Simulation summary

Q: What does mBJ give for rutile TiO2 (P42/mnm) (+2.25% shear strain between [100] and [001])?
A: The hole eff. mass (directional harmonic avg.) is 2.555 m0.
When unstrained TiO2 (anatase, I41/amd) is measured, the hole mass is 0.8 m_e (298 K).

Q: What does optB86b-vdW give for ReNi2Si (Fm-3m, cubic)?
A: The DOS within ~0.2 eV of E_F is 1.187 states/eV per atom, the mean Fermi speed is 2.476 10⁵ m/s and the electron spin polarization in an energy window around E_F is -4.63 %.

Q: What does SevenNet-l3i5 (machine-learned potential) give for Hf2Si2SO7 (Cm, monoclinic)?
A: The formation energy per atom is -2.78 eV atom⁻¹.

Task: estimate the WC result for RuRhCo2Al4 (Pmm2, orthorhombic) (+1% [001] uniaxial strain).
Answer: DOS within ~0.4 eV of E_F 0.403 states/eV per atom

Task: estimate the r²SCAN result for CaPd2As2 (I4/mmm, tetragonal) (-4.5% equibiaxial strain in (001)).
Answer: DOS within ~0.2 eV of E_F 0.455 states/eV per atom and mean in-plane stress σ_∥ (positive = tensile) -5.680 GPa

Q: What does PBE give for defect chalcopyrite CdGa2S4 (I-4, tetragonal)?
A: The ρ is 3.831 g/cc, the nearest-neighbor distance averaged over all atoms is 2.346 Å, the cell parameter a is 5.640 Å, the c lattice constant is 10.36 Å and the Ga-site bond length averaged over the 4 nearest neighbours is 2.311 Å.
Experiment gives it a density of 4.03 g/cm³ (defect chalcopyrite) and a = 5.577, c = 10.08 Å (defect chalcopyrite, 298 K).

Q: What does r2SCAN0 give for InAlPSb (R3m, rhombohedral)?
A: The theoretical lowest direct bandgap is 1.516 eV.

Q: What does SevenNet-0+D3(BJ) (machine-learned potential) give for MgCdGa4O8 (F-43m, cubic) (+1% equibiaxial strain in (001))?
A: The volume is 11.2 Å^3/atom.